First-principles data

formula & space group & theory & field gradient Vzz (Sn) [×10²¹ V/m²] & field gradient's asymmetry (Sn) \\
\hline
gallium tin oxide (Ga₄SnO₇) & #31 & r²SCAN & -19.8 & 0.03 \\